DFT results

Q: What does RPA@r2SCAN give for CsPbCO<sub>3</sub>F (P-6m2)?
A: The formation energy from the elements is -1.9 eV atom⁻¹.

Q: What does DFT-r2SCAN give for cubic perovskite strontium ferrate(IV) (+4.5% uniaxial strain along [001], other dimensions held)?
A: The average nearest-neighbor distance ⟨d<sub>NN</sub>⟩ is 2.090 Å, the shortest Fe nearest-neighbour distance is 1.914 Å and the longest Fe–X distance (X = first-shell neighbor) is 2.000 Å.

Task: estimate the DFT-r2SCAN result for LiRhF<sub>4</sub> (Cmmm) (+1.2% uniaxial strain along [010]).
Answer: total energy per atom referenced to zero strain 0.247 meV per atom and uniaxial stress (tension positive) 0.577 GPa

Task: estimate the DFT-r2SCAN result for ZnSc<sub>2</sub>ZrN<sub>4</sub> (I-4).
Answer: formation energy from the elements -1.4 eV atom⁻¹

Q: What does vdW-DF-C09 give for KSnH (P21/m)?
A: The average electron effective mass is 0.13 m_e.

Q: What does DFT-PBEsol give for MgZn<sub>4</sub>SSe<sub>4</sub> (R3m)?
A: The cell volume per atom is 22 Å³ per atom.

Task: estimate the DFT-HSE06 result for Pb<sub>5</sub>S<sub>3</sub>Se<sub>2</sub> (R-3m).
Answer: cell volume per atom 28 Å³ per atom

Q: What does DFT (LDA) give for Al<sub>2</sub>CS (I-42d)?
A: The cell volume per atom is 15 Å³ per atom.